Simulation summary

* InGaZnO4 (IGZO) (space group P2/m), defect pair of a silicon dopant on a gallium site and a nitrogen dopant on an oxygen site, Ga and Zn ordered in rows, charge +1, spin 1/2, on the O site with 2 Ga and 2 Zn at a mean 2.03 Å, about C1 symmetry, nucleus: Zn with 4 O at 1.94 to 1.98 Å, 2.59 Å from the atom with the most spin: DD-PBE0 on HSE06 geometries quadrupole coupling eQVzz/h of ⁶⁷Zn -6.71 MHz, net spin on the atom (in its Voronoi cell) 0.010 electrons
* Si0.5Ge0.5(100), with OH on each dimer's Si and H on its Ge, on alternate sides of the row, after replacing 1.6 OH per nm² by Cl, reaction OH(surface) + HCl(g) → Cl(surface) + H2O(g), 1.23 nm² cell: RPBE//r2SCAN+rVV10 (remark: r2SCAN+rVV10 missed its lab check on metals; one random arrangement of the alloy) mean reaction energy (from zero up to this coverage) -0.24 eV, mean reaction energy (from 0.8 per nm² up to this coverage) -0.23 eV
* wurtzite-structure AlN with 8.33% of its cation sites occupied by Nd, stress-free, one quasi-random Al44Nd4N48 cell, uniform polarization reversal through the layered hexagonal structure: PBEsol (remark: not checked against measurements) switching barrier 214.8 meV per formula unit, energy of the reversed state relative to the start, with the dopants left in place 0.9 meV per formula unit, spontaneous polarization (half the charge switched along c) 126.1 μC/cm²
* *CH3N(C)CH3 → *CH3N(C)CH2 + *H over W(110): rev-vdW-DF2 (remark: this method missed its lab check) activation barrier from the adsorbed reactant 0.69 eV
* substitutional Cu on the Ni site in amorphous Ni50Zr50, mean over sites: r2SCAN (remark: not checked against measurements; a learned potential made the glass; only 1 site gave a value; sites were chosen for an easy hop of the host's atom) binding energy to a neighbouring Ni vacancy (positive if they attract) -0.01 eV, barrier to hop into a neighbouring Ni vacancy 0.55 eV
* bare RuAl(110), C atom (in C14H17Ru; bonded to H and 2 C, and to Ru of the surface) of reacted Ru(EtCp)2 (split into C14H17Ru (on Al and Ru) and H (on Ru)), coverage 1.00 per nm²: r2SCAN+rVV10 (remark: other products may be lower) bond length C-H 1.09 Å, bond length C-C 1.47 Å, bond length C-Ru (to the surface) 2.12 Å, height above the adsorbate-free surface's top heavy atom 2.1 Å
* zinc blende aluminum arsenide, copper interstitial defect, charge +1, no free-carrier scattering, 1e20 defects/cm³: PBEsol (partly with r2SCAN force constants) + T-matrix and Boltzmann transport (remark: the same calculation in r2SCAN missed its lab check on dopants that give free carriers; the defect's scattering is probably a little low) mean phonon-defect scattering rate from the force-constant change alone (0.5 THz) 0.0033 ns⁻¹, mean phonon-defect scattering rate from the force-constant change alone (1 THz) 0.078 ns⁻¹, mean phonon-defect scattering rate from the force-constant change alone (1.5 THz) 1.0 ns⁻¹, mean phonon-defect scattering rate from the force-constant change alone (2 THz) 48 ns⁻¹, mean phonon-defect scattering rate from the force-constant change alone (3 THz) 37 ns⁻¹, mean phonon-defect scattering rate from the force-constant change alone (4 THz) 49 ns⁻¹
* Ir(111) with adsorbed N2H4: rev-vdW-DF2 (remark: this method missed its lab check) adsorption energy (negative if bound) -1.73 eV, formation energy (against NH3(g) and H2(g)) 0.17 eV
* methylated a-SiO2 representing SiOCH, with surface densities of 2.8 nm⁻² for Si-CH3 and 1.4 nm⁻² for OH, reaction Ru(tmm)(CO)3 → Ru(tmm)(CO)2* + CO (Ru(tmm)(CO)3 = tricarbonyl(trimethylenemethane)ruthenium) at a full inhibitor layer of 1,3-dimethylimidazol-2-ylidene (bound by IMe + H* → C5H9N2*; 0.7 per nm²), 1.45 nm² cell, gas at 10 Pa: transition-state theory on HSE06-D3(BJ)//r2SCAN+rVV10 (remark: not checked against measurements; an unconfirmed saddle; one patch of a glass that a learned potential made; the slab may have a lower form; with estimated vibrations) log10 of the net rate per site in s⁻¹, ignoring competing reactions (150 °C) -14.7, log10 of the net rate per site in s⁻¹, ignoring competing reactions (250 °C) -12.0, log10 of the net rate per site in s⁻¹, ignoring competing reactions (350 °C) -10.2
* sinoite (disilicon dinitride oxide), silicon monovacancy, charge -3, spin 1/2, about C1 symmetry, nucleus: O with 2 Si at 1.61 to 1.67 Å, 2.73 Å from the atom with the most spin: HSE06 isotropic ¹⁷O hyperfine coupling a -5.12 MHz, axial ¹⁷O hyperfine coupling b (A∥ = a + 2b) -1.86 MHz, quadrupole coupling eQVzz/h of ¹⁷O -4.54 MHz, field-gradient asymmetry η 0.40, net spin on the atom (in its Voronoi cell) 0.009 electrons, net s spin on the atom (in its PAW sphere) 0.001 electrons
* gas-phase reaction Si(CH3)2(N(CH3)2)2 + Si(OH)(NH2)3 → Si(CH3)2(N(CH3)2)(OSi(NH2)3) + HN(CH3)2, second reactant: a molecular model of a silanol on nitride; surface modeled: silicon nitride: r2SCAN-D4//ωB97X-D3(BJ) (remark: not checked against measurements; part of the path wasn't followed, so the barrier may be higher) activation enthalpy at 298 K (from separated reactants, singlet path) 51.7 kJ/mol
* isolated neutral B–I atom pair, lowest electronic state found: scalar-relativistic r2SCAN energy of the next electron configuration found above the lowest (0.4 Å apart) 0.71 eV, energy of the next electron configuration found above the lowest (0.5 Å apart) 0.31 eV, energy of the next electron configuration found above the lowest (0.6 Å apart) 0.44 eV, energy of the next electron configuration found above the lowest (0.7 Å apart) 0.38 eV, energy of the next electron configuration found above the lowest (0.8 Å apart) 0.19 eV, energy of the next electron configuration found above the lowest (0.9 Å apart) 0.52 eV